Simulation summary

We ran r2SCAN meta-GGA on Ho₃Fe₂Ni₇ (space group R-3m) and found that its compression modulus is 138 GPa.